Crystal & Symmetry & Theory & Hole mass (harmonic mean over directions) [m_e] \\
\hline
strontium aluminum niobate & P4/mmm, no. 123 & PBE & 1.326 \\